compound & symmetry & functional & largest spin moment on one atom [μB] \\
\hline
BiClNdO4Sb & I4/mmm & v2-sregTM & 2.751 \\